Simulation summary

- VSe [P63/mmc]: PBEsol energy of formation -0.50 eV per atom
- ordered CrSiTe$_{0.5}$S$_{2.5}$, two-dimensional structure: HSE06 (remark: not the ground state; doubtful) ionization potential 5.96 eV